{"formula": "α-cristobalite SiO2(101) with 4.9 Q³ silanols/nm²", "case": "surface O atom (bonded to H and Si, and to W of the adsorbate; donating an H bond to O; 0.2 Å below the adsorbate-free surface's top heavy atom) beside the adsorbed product of the step O-WCl4* + NH3 → O-WCl3(NH2)* + HCl (earlier: WCl5 binds at O-H and loses Cl as HCl), surface concentration Γ = 0.61 nm⁻²", "xc": "HSE06 ΔSCF on r²SCAN+rVV10 geometries", "remark": "its lab check passed, but had no case like this; the product may have lower forms", "O 1s BE (vs. E_vac of the adsorbate-free surface, one-point calibration to experiment) [eV]": 538.93, "ΔEB(O 1s) relative to the substrate line [eV]": 0.98}